DFT results

Crystal & Symmetry & Case & Method & Remark & Result \\
\hline
(112)-oriented CaBe2Ge2-type Ni2NdAs2 surface & - & - & RPBE & - & C adsorption energy (RPBE) 2.74 eV \\
Co$_2$LaGe$_2$ & #139 & (001) surface plane & RPBE & - & C adsorption energy (RPBE) 3.23 eV \\
Sn$_2$AgIrLa & #129 & (001) surface plane & RPBE & - & C adsorption energy (RPBE) 3.73 eV; ΔE$_{ads}$(CH$_3$) at the RPBE level 1.34 eV; C adsorption energy minus CH$_3$ adsorption energy (RPBE) 2.39 eV \\
TbNi4Si & Cmmm & (110) surface & RPBE & - & C adsorption energy (RPBE) 1.65 eV; O adsorption energy (RPBE) -1.92 eV; ΔE_C* − ΔE_O* (RPBE) 3.57 eV \\
GaPd & #198 & (100) surface plane & RPBE & - & C adsorption energy (RPBE) 4.11 eV; ΔE$_{ads}$(CH$_3$) at the RPBE level 1.06 eV; C adsorption energy minus CH$_3$ adsorption energy (RPBE) 3.05 eV \\
Zn$_2$IrNi$_2$ & #12 & (100) surface plane & RPBE & - & C adsorption energy (RPBE) 2.19 eV \\
Al$_2$Pt$_2$La & #129 & (112) surface plane & RPBE & - & C adsorption energy (RPBE) 2.41 eV; ΔE$_{ads}$(CH$_3$) at the RPBE level 0.34 eV; C adsorption energy minus CH$_3$ adsorption energy (RPBE) 2.07 eV \\
Ga$_4$Rh$_3$Ge$_3$ & #166 & (0001) surface plane & RPBE & - & C adsorption energy (RPBE) 3.70 eV; ΔE$_{ads}$(CH$_3$) at the RPBE level 0.65 eV; C adsorption energy minus CH$_3$ adsorption energy (RPBE) 3.05 eV \\
InRh$_2$La$_2$ & #127 & (201) surface plane & RPBE & - & C adsorption energy (RPBE) 2.45 eV \\
IrRh$_3$Sc$_2$ & #194 & (10-10) surface plane & RPBE & - & C adsorption energy (RPBE) 2.16 eV \\
Pd7Sb & Fm-3m & (111) surface & RPBE & - & C adsorption energy (RPBE) 2.38 eV \\
orthorhombic Ni$_4$B$_3$ & - & (101) surface plane & RPBE & - & C adsorption energy (RPBE) 1.51 eV; O adsorption energy (RPBE) -0.61 eV; ΔE_C* − ΔE_O* (RPBE) 2.12 eV \\
Sc3Cu4Si4 & Immm & (121) surface & RPBE & - & C adsorption energy (RPBE) 2.60 eV \\
LaPtAgPbSn & P4/nmm & (112) surface & RPBE & relaxed again to a volume 8% larger than its try's & C adsorption energy (RPBE) 3.39 eV; ΔE$_{ads}$(CH$_3$) at the RPBE level 1.09 eV; C adsorption energy minus CH$_3$ adsorption energy (RPBE) 2.31 eV \\
Pd$_5$SbP & #123 & (112) surface plane & RPBE & - & C adsorption energy (RPBE) 3.51 eV; ΔE$_{ads}$(CH$_3$) at the RPBE level 1.10 eV; C adsorption energy minus CH$_3$ adsorption energy (RPBE) 2.40 eV \\
In$_5$Pd$_3$ & #166 & (10-14) surface plane & RPBE & - & C adsorption energy (RPBE) 4.44 eV; ΔE$_{ads}$(CH$_3$) at the RPBE level 1.00 eV; C adsorption energy minus CH$_3$ adsorption energy (RPBE) 3.44 eV \\
Co$_2$ZrSi$_2$ & #139 & (001) surface plane & RPBE & - & C adsorption energy (RPBE) 1.66 eV \\
Heusler Rh2CuSn & Fm-3m & (110) surface & RPBE & - & C adsorption energy (RPBE) 1.82 eV \\
Co$_2$AcGe$_2$ & #139 & (001) surface plane & RPBE & - & C adsorption energy (RPBE) 2.28 eV \\
SnPd$_5$P & #123 & (112) surface plane & RPBE & - & C adsorption energy (RPBE) 3.50 eV; ΔE$_{ads}$(CH$_3$) at the RPBE level 1.07 eV; C adsorption energy minus CH$_3$ adsorption energy (RPBE) 2.43 eV \\
LaNi2P2 & I4/mmm & (103) surface & RPBE & - & C adsorption energy (RPBE) 3.47 eV; ΔE$_{ads}$(CH$_3$) at the RPBE level 0.87 eV; C adsorption energy minus CH$_3$ adsorption energy (RPBE) 2.60 eV \\
Ni$_2$MoP$_3$ & #187 & (0001) surface plane & RPBE & - & C adsorption energy (RPBE) 2.73 eV; O adsorption energy (RPBE) 0.11 eV \\
NiPrBC & #129 & (001) surface plane & RPBE & - & C adsorption energy (RPBE) 1.58 eV; O adsorption energy (RPBE) -0.52 eV; ΔE_C* − ΔE_O* (RPBE) 2.10 eV \\
AlGaRh$_2$ & #225 & (110) surface plane & RPBE & - & C adsorption energy (RPBE) 3.15 eV; ΔE$_{ads}$(CH$_3$) at the RPBE level 1.00 eV; C adsorption energy minus CH$_3$ adsorption energy (RPBE) 2.16 eV \\